Computed values

Cs2Hg5Cl12 in C2/m by r2SCAN+rVV10 → formation energy -1.2 eV/atom